First-principles data

We ran transition-state theory with Eckart tunneling on CCSD(T)//ωB97X-D3(BJ) on the gas-phase reaction Ta(CH$_{3}$)(OH)$_{2}$Cl$_{2}$ + H$_{2}$O → Ta(OH)$_{3}$Cl$_{2}$ + CH$_{4}$ (remark: the same calculation in ωB97M-V missed its lab check on rates; its basis overbinds saddles with such heavy atoms, so the barrier is probably too low) and found that its log10 rate constant (cm3 molecule-1 s-1, 100 °C, high-P limit) is -16.3, its log10 rate constant (cm3 molecule-1 s-1, 200 °C, high-P limit) is -15.8, its log10 rate constant (cm3 molecule-1 s-1, 300 °C, high-P limit) is -15.4 and its log10 rate constant (cm3 molecule-1 s-1, 400 °C, high-P limit) is -15.1.